DFT results

Compound  Case  Method  Remark  Density of states within about 0.2 eV of the Fermi level [states/eV per atom]
RuZn2Si  (10-10) film, roughly 10 angstroms thick, using the ordered phase's crystallographic axes  r²SCAN  doubtful  0.406